* amorphous TiO2 with 4.1 OH/nm², bis(cyclopentadienyl)dihydridomolybdenum adsorbed, 1.46 nm² supercell: transition-state theory on HSE06-D3(BJ)//r²SCAN+rVV10 (remark: not checked against measurements; one patch of a glass that a learned potential made) molecular desorption activation energy from the local Arrhenius slope at 250 °C 1.47 eV, log10 of the molecular desorption rate constant in s⁻¹ at 150 °C -0.3, log10 of the molecular desorption rate constant in s⁻¹ at 250 °C 3.1, log10 of the molecular desorption rate constant in s⁻¹ at 350 °C 5.4, log10 of the molecular desorption rate constant in s⁻¹ at 450 °C 7.0
* the gas-phase dissociative ionization e⁻ + SnMe2(OMe) → SnMe2 + OCH3⁺ (rearranged) + 2 e⁻: ωB97M-V//ωB97X-D3(BJ) (remark: not checked against measurements) thermodynamic energy threshold E_thr at 0 K 9.37 eV
* amorphous InGaZnO4 of low density (5.24 g/cm³), In atom (neighbours O at 2.12, 2.25, 2.26 and 2.38 Å; nearest metal Zn at 2.96 Å; 2.42 Å from the defect) with the most spin in its sphere at an O vacancy holding one H (charge 0; as H on metal; the missing O was bonded to 2 In and 2 Zn; nearest metals In at 2.1 Å, Zn at 2.4 Å, In at 2.4 Å, Zn at 2.6 Å and Ga at 4.1 Å): HSE06 on r²SCAN geometries (remark: not checked against measurements; a learned potential made the glass; this method's Ga and In couplings were 30 to 70% too small in two measured radicals; the isotropic part lacks core polarization; this form is never the stable one in HSE06) A_iso(¹¹⁵In) 5609 MHz, principal hyperfine parameter A_ii of ¹¹⁵In (smallest in magnitude) 5526 MHz, intermediate-magnitude principal value of the ¹¹⁵In hyperfine tensor 5535 MHz, largest-magnitude eigenvalue of the In-115 hyperfine matrix 5765 MHz
* the gas-phase dissociative ionization e⁻ + HCOOMe → CH2OCHO + H⁺ + 2 e⁻, parent molecule: methyl formate: r²SCAN-D4//ωB97X-D3(BJ) thermodynamic energy threshold E_thr at 0 K 17.58 eV